DFT results

With WC, we obtain for a neutral vacancy on the Cu sublattice (3-fold site) in Cu4SnP10 (R3m) (30-site supercell) a calculated widest DOS gap near the Fermi level E_F of 0.529 eV and a calculated occupied-unoccupied gap of 0.000 eV.